Relaxed structures from a DFT study of Mg on In's site at the In core of the 90° Shockley partial in InP (F-43m)

They can include metastable forms and reference structures, such as a clean host or a free molecule. Learned potentials proposed many of the starting structures, and made any amorphous part.

The defect in the dipole's cell (In287MgP288, charge +3), relaxed in r2SCAN:
576
Lattice="20.4103 -20.5032 0.021 22.9027 20.5032 -0.0398 0 0 16.707" pbc="T T T"
P 11.415 -10.681 0.019
In 28.275 -9.806 0.002
P 28.302 -7.256 0.002
In 8.964 -6.379 0.005
In 16.326 -6.418 0.001
In 23.543 -6.397 -0.002
In 30.701 -6.418 0.021
P 16.465 -3.85 0.001
P 30.781 -3.855 0.005
P 37.697 -3.923 -0.004
In 18.918 -2.997 -0.005
P 3.53 -0.464 0.014
P 19.295 -0.45 0.017
In 21.729 0.442 -0.009
P 36.883 2.933 -0.009
P 22.048 2.987 -0.011
In 24.476 3.867 -0.015
P 17.415 6.442 -0.003
P 24.589 6.42 -0.009
P 31.879 6.353 0.036
In 34.305 7.236 -0.01
In 19.822 7.279 -0.011
In 27.015 7.263 -0.003
P 12.652 9.816 -0.015
P 19.832 9.827 -0.001
P 27.052 9.826 -0.009
In 15.047 10.648 0.029
In 22.231 10.688 -0.014
In 29.473 10.676 0.004
P 22.18 13.246 -0.019
P 29.451 13.246 -0.02
In 17.396 14.035 -0.007
In 24.584 14.093 -0.027
In 19.643 17.496 -0.035
In 31.864 3.774 0.109
P 15.008 13.19 0.086
In 33.186 -3.08 0.286
P 33.937 -0.611 0.898
P 36.01 -0.627 1.739
Mg 11.446 0.677 1.908
P 12.687 -3.716 1.985
In 15.2 -3 2.048
P 30.044 -0.495 2
In 4.744 0.434 2.048
In 25.37 0.448 1.987
In 40.863 0.447 2.037
P 11.412 3.116 2.023
In 6.776 3.9 2.005
In 9.069 7.299 2.049
In 23.232 17.509 2.043
P 22.869 20.058 2.043
P 17.635 -17.509 2.087
In 20.041 -16.647 2.091
P 19.915 -14.095 2.092
P 27.096 -14.066 2.076
In 15.027 -13.276 2.097
In 22.316 -13.237 2.089
P 15.034 -10.694 2.095
P 22.286 -10.683 2.087
P 29.45 -10.67 2.087
In 31.858 -9.879 2.086
In 10.209 -9.794 2.111
In 17.46 -9.834 2.095
In 24.681 -9.816 2.087
P 17.513 -7.263 2.099
P 24.719 -7.263 2.083
P 31.844 -7.347 2.091
P 10.221 -7.202 2.096
In 19.941 -6.414 2.088
In 27.117 -6.413 2.084
In 12.649 -6.316 2.054
P 20.088 -3.85 2.09
P 27.223 -3.858 2.071
P 5.22 -3.839 2.097
In 36.516 -3.138 2.1
In 7.648 -3.003 2.114
In 22.517 -2.974 2.075
In 29.62 -3.034 2.089
P 7.248 -0.438 2.056
P 15.62 -0.437 2.111
P 22.919 -0.432 2.056
In 18.13 0.435 2.101
P 4.42 2.98 2.066
P 18.445 2.979 2.076
P 25.693 2.992 2.058
In 35.545 3.712 2.077
In 28.154 3.821 2.068
In 20.869 3.851 2.073
In 13.766 3.975 2.105
P 35.507 6.31 2.066
P 20.982 6.405 2.081
P 28.233 6.387 2.078
P 13.837 6.494 2.077
In 30.67 7.225 2.128
In 16.246 7.284 2.095
In 23.391 7.275 2.079
P 16.245 9.821 2.113
P 23.427 9.833 2.078
P 30.698 9.808 2.093
In 18.639 10.671 2.091
In 25.839 10.685 2.076
P 18.588 13.22 2.091
P 25.806 13.249 2.066
In 20.974 14.088 2.072
In 28.222 14.097 2.068
P 20.846 16.644 2.054
In 34.226 -6.528 2.221
P 33.032 2.882 2.247
P 34.166 -3.993 2.408
In 32.349 0.416 2.645
In 28.821 0.429 4.032
In 37.092 0.427 3.988
P 11.974 -0.386 4.107
P 26.432 -0.438 4.121
P 39.578 -0.437 4.053
In 1.169 0.434 4.144
In 21.727 0.438 4.146
P 36.855 2.969 4.145
In 39.294 3.835 4.127
In 24.483 3.853 4.145
In 10.341 3.974 4.123
P 24.45 16.649 4.137
In 19.644 17.527 4.13
P 21.247 -17.521 4.176
In 23.635 -16.651 4.175
P 16.278 -14.109 4.178
P 23.511 -14.104 4.178
In 18.695 -13.25 4.177
In 25.895 -13.237 4.17
P 11.417 -10.694 4.192
P 18.676 -10.69 4.176
P 25.855 -10.692 4.174
In 28.247 -9.854 4.173
In 13.83 -9.789 4.174
In 21.088 -9.834 4.174
P 21.138 -7.275 4.17
P 28.247 -7.318 4.174
P 13.855 -7.197 4.159
In 30.659 -6.581 4.185
In 16.302 -6.375 4.177
In 23.543 -6.405 4.168
In 9.012 -6.316 4.192
P 30.639 -4.061 4.162
P 37.709 -3.898 4.2
P 16.403 -3.797 4.173
P 23.681 -3.849 4.159
P 9.032 -3.702 4.188
In 3.948 -3.004 4.177
In 18.881 -2.985 4.165
In 26.087 -2.983 4.155
In 11.563 -2.941 4.165
P 3.603 -0.447 4.154
P 19.26 -0.437 4.193
In 14.486 0.477 4.219
In 7.85 0.666 4.202
P 29.349 2.946 4.178
P 14.889 3.006 4.159
P 22.052 2.984 4.152
P 7.932 3.149 4.169
In 17.307 3.852 4.176
P 31.874 6.344 4.24
P 17.396 6.402 4.182
P 24.598 6.414 4.159
P 10.251 6.497 4.159
In 34.306 7.22 4.161
In 12.651 7.319 4.168
In 19.801 7.259 4.172
In 27.022 7.268 4.162
P 12.639 9.847 4.173
P 19.826 9.811 4.174
P 27.066 9.837 4.161
In 15.053 10.631 4.21
In 22.224 10.68 4.167
In 29.489 10.701 4.173
P 22.178 13.237 4.16
P 29.49 13.286 4.156
In 17.397 14.051 4.185
In 24.579 14.089 4.153
In 31.847 3.765 4.33
P 15.027 13.165 4.262
In 32.925 -3.117 4.487
P 32.248 -0.63 5.124
P 30.167 -0.627 5.943
P 36.129 -0.499 6.133
In 40.835 0.434 6.139
P 17.524 -7.256 6.247
P 20.093 -3.85 6.239
In 29.58 -3.12 6.235
In 22.52 -2.977 6.245
P 22.908 -0.435 6.227
In 25.329 0.461 6.227
P 25.671 3.002 6.242
In 20.884 3.848 6.244
In 28.117 3.85 6.237
In 23.4 7.27 6.248
In 25.843 10.678 6.25
P 25.803 13.242 6.241
In 20.978 14.1 6.245
In 28.216 14.088 6.241
P 20.844 16.658 6.221
In 23.232 17.521 6.222
P 22.879 20.072 6.181
P 17.612 -17.518 6.257
In 20.026 -16.661 6.26
P 19.905 -14.106 6.267
P 27.086 -14.042 6.277
In 15.071 -13.233 6.267
In 22.307 -13.247 6.267
P 15.052 -10.665 6.257
P 22.277 -10.692 6.265
P 29.448 -10.652 6.268
In 31.854 -9.854 6.29
In 10.211 -9.803 6.282
In 17.475 -9.82 6.26
In 24.672 -9.825 6.259
P 24.705 -7.273 6.259
P 31.845 -7.32 6.297
P 10.224 -7.211 6.281
In 12.664 -6.35 6.276
In 19.95 -6.41 6.253
In 27.105 -6.439 6.262
P 27.186 -3.888 6.256
P 5.21 -3.848 6.263
P 12.731 -3.754 6.295
In 7.635 -3.012 6.257
In 36.511 -3.045 6.272
In 15.228 -2.928 6.293
P 7.149 -0.453 6.308
In 4.687 0.437 6.273
In 18.059 0.442 6.284
In 11.377 0.656 6.286
P 4.404 2.986 6.252
P 18.469 2.978 6.253
P 11.444 3.148 6.269
In 35.641 3.837 6.276
In 6.748 3.93 6.297
In 13.867 3.952 6.279
P 20.992 6.405 6.255
P 28.222 6.408 6.257
P 35.557 6.397 6.252
P 13.836 6.478 6.251
In 30.656 7.249 6.304
In 9.061 7.318 6.25
In 16.246 7.283 6.276
P 16.246 9.821 6.298
P 23.43 9.829 6.252
P 30.693 9.823 6.269
In 18.643 10.665 6.263
P 18.598 13.212 6.263
In 34.238 -6.516 6.366
P 15.57 -0.371 6.359
P 33.219 2.939 6.428
P 34.192 -3.975 6.482
In 33.846 0.465 6.817
P 26.622 -0.426 8.242
In 29.117 0.438 8.182
In 37.372 0.403 8.165
P 21.231 -17.523 8.35
P 13.895 -7.251 8.337
P 21.135 -7.264 8.347
In 16.331 -6.409 8.341
In 23.543 -6.396 8.347
P 37.7 -3.919 8.35
P 16.477 -3.847 8.327
P 23.686 -3.835 8.336
In 11.289 -3.017 8.311
In 18.925 -2.991 8.335
In 26.094 -2.953 8.335
P 10.504 -0.525 8.288
P 19.333 -0.452 8.299
P 39.765 -0.45 8.274
In 1.146 0.43 8.331
In 21.747 0.445 8.305
P 36.885 2.934 8.343
P 22.063 2.99 8.332
P 29.381 2.977 8.304
In 39.299 3.848 8.321
In 24.485 3.867 8.332
P 24.593 6.421 8.342
P 10.255 6.501 8.334
In 34.304 7.233 8.345
In 12.661 7.3 8.347
In 19.84 7.297 8.347
In 27.016 7.261 8.349
P 12.65 9.828 8.345
P 27.048 9.822 8.344
In 22.241 10.7 8.341
P 29.435 13.232 8.339
P 22.187 13.257 8.335
In 17.398 14.039 8.347
In 24.591 14.103 8.331
P 24.465 16.663 8.312
In 19.647 17.498 8.318
In 23.616 -16.65 8.362
P 16.283 -14.097 8.36
P 23.512 -14.095 8.355
In 18.7 -13.242 8.358
In 25.884 -13.185 8.356
P 11.416 -10.685 8.376
P 18.674 -10.68 8.352
P 25.871 -10.642 8.351
In 13.842 -9.825 8.355
In 21.087 -9.825 8.353
In 28.269 -9.793 8.351
P 28.299 -7.245 8.354
In 8.946 -6.413 8.373
In 30.701 -6.414 8.374
P 30.781 -3.852 8.359
P 8.855 -3.847 8.377
In 3.971 -2.994 8.364
P 3.6 -0.441 8.387
P 7.941 3.04 8.354
P 15.016 3.114 8.355
In 17.394 3.922 8.352
In 10.287 3.98 8.382
P 31.878 6.351 8.389
P 17.444 6.458 8.358
P 19.844 9.843 8.354
In 15.049 10.654 8.387
In 29.467 10.665 8.359
P 15.01 13.195 8.441
In 8.164 0.501 8.455
In 14.509 0.61 8.521
In 31.862 3.773 8.462
In 33.186 -3.079 8.639
P 33.936 -0.609 9.252
In 12.061 0.615 9.937
P 36.011 -0.624 10.09
P 12.768 -3.757 10.317
In 25.383 0.45 10.33
P 17.637 -17.508 10.439
In 20.044 -16.648 10.445
P 19.916 -14.095 10.444
P 27.078 -14.038 10.431
In 22.316 -13.237 10.446
P 15.037 -10.699 10.449
P 22.284 -10.681 10.44
P 29.443 -10.641 10.438
In 31.855 -9.867 10.445
In 17.462 -9.837 10.443
In 24.679 -9.811 10.443
P 17.518 -7.267 10.44
P 24.715 -7.258 10.437
P 31.844 -7.337 10.446
In 19.944 -6.413 10.437
In 27.113 -6.405 10.437
In 12.675 -6.344 10.398
P 20.094 -3.849 10.432
P 27.218 -3.85 10.424
In 22.522 -2.97 10.423
In 29.617 -3.03 10.442
In 15.285 -2.944 10.398
P 30.037 -0.491 10.354
P 15.901 -0.446 10.4
P 22.938 -0.428 10.381
In 18.278 0.437 10.418
In 40.877 0.449 10.384
P 4.387 2.981 10.426
P 18.516 2.988 10.43
P 25.699 2.996 10.409
P 11.441 3.061 10.419
In 35.545 3.711 10.43
In 28.158 3.823 10.421
In 6.728 3.928 10.421
In 20.912 3.865 10.428
In 13.799 3.98 10.403
P 35.507 6.308 10.42
P 21.006 6.418 10.434
P 28.237 6.39 10.431
P 13.848 6.502 10.442
In 9.046 7.334 10.408
In 16.256 7.291 10.444
In 23.409 7.286 10.433
P 23.436 9.843 10.432
P 30.702 9.81 10.447
In 18.644 10.678 10.444
In 25.847 10.694 10.432
P 18.591 13.227 10.445
P 25.812 13.257 10.423
In 20.978 14.094 10.427
In 28.226 14.111 10.431
P 20.849 16.65 10.407
In 23.234 17.514 10.4
P 22.889 20.066 10.386
In 15.029 -13.28 10.451
In 10.212 -9.791 10.469
P 10.233 -7.2 10.457
P 5.228 -3.827 10.461
In 36.517 -3.135 10.453
In 7.644 -2.937 10.494
In 4.776 0.441 10.494
In 30.673 7.227 10.483
P 16.25 9.828 10.468
In 34.227 -6.522 10.576
P 7.225 -0.391 10.614
P 33.03 2.882 10.6
P 34.167 -3.988 10.763
In 32.345 0.416 10.998
P 12.387 -0.453 12.252
In 37.095 0.428 12.338
P 39.582 -0.434 12.397
In 28.815 0.431 12.389
P 21.236 -17.519 12.536
In 23.625 -16.652 12.544
P 16.279 -14.107 12.534
P 23.507 -14.102 12.536
In 18.697 -13.248 12.531
In 25.891 -13.23 12.537
P 11.42 -10.695 12.548
P 18.676 -10.687 12.53
P 25.85 -10.685 12.532
In 13.833 -9.793 12.53
In 21.088 -9.83 12.529
In 28.24 -9.84 12.529
P 21.135 -7.269 12.526
P 28.243 -7.307 12.528
P 13.864 -7.205 12.517
In 30.657 -6.576 12.54
In 16.313 -6.394 12.523
In 23.54 -6.399 12.525
In 9.029 -6.264 12.542
P 30.636 -4.056 12.516
P 16.437 -3.823 12.52
P 23.676 -3.842 12.516
P 9.072 -3.648 12.543
In 3.943 -2.995 12.537
In 18.907 -2.987 12.519
In 26.084 -2.978 12.513
In 11.639 -2.919 12.457
P 19.385 -0.453 12.524
P 3.573 -0.447 12.547
P 26.423 -0.431 12.481
In 1.157 0.437 12.511
In 14.761 0.434 12.474
In 21.814 0.443 12.504
P 29.348 2.948 12.534
P 14.943 2.991 12.463
P 22.082 2.992 12.515
P 36.856 2.969 12.499
P 7.879 3.101 12.499
In 39.296 3.836 12.481
In 17.333 3.859 12.5
In 24.505 3.862 12.504
In 10.241 3.995 12.484
P 17.415 6.408 12.528
P 24.611 6.422 12.515
P 10.252 6.521 12.482
In 34.307 7.22 12.515
In 12.649 7.329 12.518
In 19.814 7.266 12.519
In 27.033 7.278 12.516
P 19.831 9.817 12.527
P 27.077 9.847 12.515
P 12.642 9.857 12.527
In 22.228 10.684 12.52
In 29.5 10.717 12.526
P 22.179 13.24 12.514
P 29.51 13.303 12.509
In 17.399 14.055 12.538
In 24.58 14.092 12.509
P 24.447 16.649 12.492
In 19.644 17.53 12.483
P 37.709 -3.895 12.554
P 31.875 6.345 12.595
In 15.054 10.637 12.562
P 15.029 13.17 12.616
In 8.388 0.589 12.716
In 31.846 3.766 12.684
In 32.923 -3.115 12.841
P 32.245 -0.628 13.478
In 10.891 0.634 13.969
P 30.164 -0.626 14.299
P 36.13 -0.498 14.484
In 40.82 0.434 14.494
P 11.412 3.082 14.532
In 13.779 3.916 14.5
P 22.853 20.068 14.535
P 17.608 -17.517 14.614
In 20.021 -16.658 14.62
P 19.904 -14.102 14.624
P 27.088 -14.056 14.632
In 15.071 -13.23 14.624
In 22.308 -13.245 14.624
P 15.051 -10.66 14.619
P 22.276 -10.689 14.621
P 29.447 -10.648 14.616
In 31.853 -9.852 14.642
In 10.213 -9.791 14.633
In 17.476 -9.821 14.618
In 24.673 -9.823 14.619
P 17.523 -7.256 14.61
P 24.704 -7.271 14.616
P 10.23 -7.199 14.625
In 19.949 -6.409 14.614
In 27.104 -6.438 14.622
In 12.665 -6.334 14.624
P 5.217 -3.852 14.608
P 27.184 -3.887 14.613
P 20.095 -3.848 14.609
P 12.732 -3.742 14.638
In 29.579 -3.119 14.59
In 15.237 -3.011 14.635
In 22.523 -2.974 14.608
In 36.51 -3.044 14.626
In 7.624 -2.944 14.605
P 15.773 -0.469 14.616
P 22.915 -0.431 14.622
In 18.234 0.438 14.599
In 25.335 0.463 14.602
P 4.402 2.986 14.613
P 18.475 2.986 14.601
P 25.675 3.005 14.607
In 35.641 3.837 14.629
In 6.763 3.904 14.609
In 20.895 3.855 14.598
In 28.121 3.853 14.596
P 20.995 6.408 14.608
P 28.225 6.412 14.614
P 35.558 6.397 14.606
P 13.835 6.45 14.586
In 9.056 7.321 14.578
In 16.235 7.273 14.609
In 23.404 7.272 14.602
P 16.243 9.812 14.648
P 23.432 9.83 14.606
P 30.697 9.83 14.621
In 18.639 10.659 14.614
In 25.845 10.679 14.603
P 18.595 13.207 14.617
P 25.807 13.241 14.593
In 20.974 14.096 14.598
In 28.221 14.092 14.59
P 20.838 16.654 14.576
In 23.224 17.518 14.576
P 31.845 -7.319 14.651
In 34.238 -6.514 14.719
P 7.081 -0.437 14.68
In 4.693 0.438 14.654
In 30.659 7.255 14.659
P 34.191 -3.974 14.835
P 33.219 2.939 14.782
In 33.847 0.464 15.17
P 10.936 -0.334 16.416
In 29.119 0.438 16.541
In 37.367 0.403 16.52
In 11.293 -2.871 16.626
P 39.758 -0.452 16.632
P 26.625 -0.428 16.612
In 8.417 0.438 16.646
In 10.294 3.974 16.628
P 21.233 -17.518 16.709
In 23.623 -16.648 16.709
P 16.281 -14.095 16.716
P 23.516 -14.095 16.712
In 18.698 -13.24 16.714
In 25.896 -13.198 16.706
P 18.673 -10.678 16.711
P 25.876 -10.652 16.708
In 13.836 -9.809 16.713
In 21.086 -9.825 16.709
P 21.134 -7.263 16.706
P 13.88 -7.229 16.702
P 8.887 -3.807 16.701
P 23.687 -3.836 16.698
In 3.966 -3.006 16.699
In 26.095 -2.955 16.694
In 1.101 0.432 16.69
In 15 0.689 16.67
P 7.973 2.985 16.666
P 29.383 2.977 16.662
P 14.903 3.164 16.672
In 39.295 3.849 16.677
In 17.359 3.908 16.686
P 10.255 6.498 16.658
In 12.658 7.286 16.676
P 24.458 16.652 16.663
